Simulation summary

monoclinic NaAg₃Ge₂O₆ (#12) by DFT-r2SCAN → average volume per atom 12.1 Å^3/atom
Ca3In2Te4 (P-3m1) by DFT-r2SCAN → formation energy per atom -1.36 eV/atom
tetragonal KTl₃F₄ (#129) by r2SCAN+rVV10 → bulk modulus 25 GPa
CaBiZnVO6 (Pnma), (111) surface by DFT-r2SCAN → surface energy γ 0.79 J/m2
tetragonal Ga₂Al₄Sb₃As₃ (#115) by r2SCAN+rVV10 → formation energy per atom -0.38 eV/atom
orthorhombic Sc₃Ti₂Ge₃(010) slab (#63) by DFT-r2SCAN → vacuum work function 3.54 eV
hexagonal Nb₅Ge₃B (#193) by DFT-r2SCAN → mass per unit volume 8.33 g/cm3, energy relative to competing phases -9 meV/atom, cohesive energy per atom 6.19 eV/atom, density of states at the Fermi energy 0.49 per eV per atom
tetragonal TbIr₂Si₂(103) slab (#129) by DFT-r2SCAN → surface energy γ 1.83 J/m2
orthorhombic SrTh(BO₃)₂ (#26) by DFT-HSE06 (remark: without LO-TO splitting) → maximum zone-center phonon frequency (no LO-TO splitting) 1420 cm^-1
CuMn14S14At (I-4) by DFT-HSE06 → average volume per atom 22.6 Å^3/atom
Mn11O12 (P4/nmm) by r2SCAN+U (remark: the magnetic order is undecided) → maximum atomic magnetic moment μ_max 4.19 μ_B, Js 0.00 T, abs(P(EF)) 0.00 %
monoclinic NaGeS₂ (#10) by DFT-HSE06 → calculated smallest valence-to-conduction band separation at the same k-point 2.05 eV, calculated band gap in the presence of spin-orbit coupling 2.05 eV, mass per unit volume 2.71 g/cm3, energy relative to competing phases 17 meV/atom
rhombohedral Sr₄MnO₆ (#167) by DFT-PBEsol → magnetization M 0.00 μB per atom
tetragonal NaCu₄O₅ (#87) by DFT-PBEsol → magnetization M 0.00 μB per atom
Cr3Si-type V₃Ni(310) slab by DFT-r2SCAN → surface energy γ 2.92 J/m2
cubic KY₃H₂F₈ (#216) by DFT-HSE06 → average volume per atom 13.7 Å^3/atom